DFT results

At the LDA level, Sc2Br4ICl in Cm, No. 8 (remark: doubtful: it includes the strain energy of another functional's geometry) shows a mixing enthalpy with respect to C2/m ScBr2I and C2/m ScBr2Cl of 2.165 meV atom⁻¹.